Na4PmTb3Te8 (R-3m, #166) | r2SCAN+rVV10 | electron DOS mass mde: 1.1 mₑ | effective density of states for electrons at T = 300 K: 2.9e+19 cm⁻³ | energy separation between the two lowest conduction bands: 0.00 eV | mh: 0.53 mₑ | hole DOS mass mdh: 1.1 mₑ | effective density of states in the valence band at 300 K: 2.7e+19 cm⁻³
BaCoAl4Si2 (P4/mmm, #123) | r2SCAN | 3p-projected electron count per Si site in the occupied bands: 3.2 | EF-referenced center of mass of the occupied Si 3p partial DOS: -3.23 eV